Computed values

Within HSE06, Ag2In2SeSTe2 in P1 is found to have a cell parameter a of 6.266 angstrom, a cell length b of 6.303 angstrom, a c-axis lattice parameter of 7.463 angstrom, a density of 5.596 g/cm³ and a nearest-neighbor distance averaged over all atoms of 2.606 angstrom. Within r²SCAN, Mg3Sb2 in P-3m1 is found to have a cell parameter a of 4.567 angstrom, a c-axis lattice parameter of 7.244 angstrom, a density of 4.016 g/cm³, a nearest-neighbor distance averaged over all atoms of 2.879 angstrom, a shortest bond length from Sb to its first coordination sphere of 2.821 angstrom and a longest Sb bond length in the first coordination shell of 3.113 angstrom. Experimentally, Mg3Sb2 (P-3m1) has a = 4.57, c = 7.23 Å (La2O3 type (D5_2)) and a density of 3.99 g/cm³ (hexagonal, 298 K). Sb2Se2Te in R-3m was studied in HSE06+D3, where its cell parameter a equals 4.079 angstrom, its c-axis lattice parameter equals 29.91 angstrom, its density equals 6.114 g/cm³, its nearest-neighbor distance averaged over all atoms equals 2.853 angstrom, its shortest bond length from Se to its first coordination sphere equals 2.786 angstrom and its longest Se bond length in the first coordination shell equals 2.786 angstrom. In experiments on it, a = 4.12, c = 29.5 Å (hexagonal, single crystal, approximate, end of single-phase solid solution range). AsB3PSb in P3m1 (uniaxial [0001] strain of +0.8%) was studied in r²SCAN, where its cell parameter a equals 3.439 angstrom, its c-axis lattice parameter equals 8.527 angstrom, its density equals 4.945 g/cm³, its nearest-neighbor distance averaged over all atoms equals 2.054 angstrom, its shortest bond length from Sb to its first coordination sphere equals 2.174 angstrom and its longest Sb bond length in the first coordination shell equals 2.299 angstrom. RhRuSi2Sr2 in P-4m2 was studied in GGA-PBEsol, where its cell parameter a equals 4.175 angstrom, its c-axis lattice parameter equals 7.735 angstrom, its density equals 5.363 g/cm³ and its nearest-neighbor distance averaged over all atoms equals 2.660 angstrom. AlAsGaP in R3m (uniaxial [0001] strain of -1%) was studied in r²SCAN, where its cell parameter a equals 3.943 angstrom, its c-axis lattice parameter equals 19.09 angstrom, its density equals 3.927 g/cm³, its nearest-neighbor distance averaged over all atoms equals 2.381 angstrom, its shortest bond length from As to its first coordination sphere equals 2.422 angstrom and its longest As bond length in the first coordination shell equals 2.440 angstrom. AgAu2Zn in C2/m was studied in GGA-PBEsol, where its cell parameter a equals 9.421 angstrom, its cell length b equals 3.610 angstrom, its c-axis lattice parameter equals 4.244 angstrom, its density equals 14.57 g/cm³, its nearest-neighbor distance averaged over all atoms equals 2.691 angstrom and its lattice angle β of the conventional cell equals 116.4 degrees. Cu3Si in Pmmm was studied in GGA-PBEsol, where its cell parameter a equals 2.609 angstrom, its cell length b equals 3.595 angstrom, its c-axis lattice parameter equals 4.979 angstrom, its density equals 7.778 g/cm³ and its nearest-neighbor distance averaged over all atoms equals 2.487 angstrom. BiCa2Sb2 in Immm was studied in r²SCAN, where its cell parameter a equals 4.368 angstrom, its cell length b equals 7.762 angstrom, its c-axis lattice parameter equals 8.994 angstrom, its density equals 5.801 g/cm³, its nearest-neighbor distance averaged over all atoms equals 3.208 angstrom and its shortest bond length from Sb to its first coordination sphere equals 3.092 angstrom. Within r²SCAN, ZrPtSn in F-43m is found to have a cell parameter a of 6.380 angstrom, a density of 10.36 g/cm³, a nearest-neighbor distance averaged over all atoms of 2.763 angstrom, a shortest bond length from Zr to its first coordination sphere of 2.763 angstrom and a longest Zr bond length in the first coordination shell of 2.763 angstrom. AgC2Na in P4/mmm was studied in r²SCAN, where its cell parameter a equals 3.719 angstrom, its c-axis lattice parameter equals 5.311 angstrom, its density equals 3.501 g/cm³, its nearest-neighbor distance averaged over all atoms equals 1.804 angstrom and its avg. distance from Ag to its 2 NNs equals 2.036 angstrom. Within r²SCAN, HfPtSi in F-43m is found to have a cell parameter a of 6.063 angstrom, a density of 11.97 g/cm³, a nearest-neighbor distance averaged over all atoms of 2.625 angstrom, a shortest bond length from Si to its first coordination sphere of 2.625 angstrom and a longest Si bond length in the first coordination shell of 2.625 angstrom.